{"formula": "free-standing (100) slab of tetragonal (P42/nmc) HfO₂ with 8 cation layers", "case": "indices based on a 3.6 × 3.6 × 5.2 Å unit cell, F substituted for 1 O per 37 Å² on each face, 2 F per O removed", "xc": "HSE06 on r²SCAN+rVV10 geometries", "remark": "not checked against measurements; it may have no barrier to the lower form; only metastable; the k-mesh can miss a band edge", "ionization energy averaged over both surfaces [eV]": 9.05, "χ (mean of both faces) [eV]": 3.06}
{"formula": "free-standing (101) slab of tetragonal (P42/nmc) Hf₀.₅Zr₀.₅O₂ with 2 cation layers", "case": "orientation referred to a 3.6 Å × 3.6 Å × 5.2 Å cell, cation planes alternately Hf and Zr, 4 surface O per 45 Å² on each face replaced with 2 F apiece", "xc": "HSE06 on r²SCAN+rVV10 geometries", "remark": "not checked against measurements; the film left that phase as it relaxed, and what it became depends on the search; the k-mesh can miss a band edge", "depth of the valence band maximum below the higher of the two surface vacuum levels [eV]": 10.70, "ionization energy of the surface with the lower vacuum level [eV]": 10.66, "electron affinity (EA) at the higher-vacuum-level face [eV]": 4.19, "χ (surface with lower E_vac) [eV]": 4.15}
{"formula": "unsupported (010) nanosheet comprising 8 cationic layers of orthorhombic Pbcn-ZrO₂", "case": "orientation given in the axes of a 5.0 × 5.6 × 5.2 Å cell, both faces clean", "xc": "r²SCAN+rVV10", "remark": "the same calculation in HSE06 missed its lab check; the Pbcn crystal isn't quite a minimum; it may have no barrier to the lower form; only metastable; the k-mesh can miss a band edge", "ionisation energy I from bulk E_v (mean of top and bottom faces) [eV]": 5.16}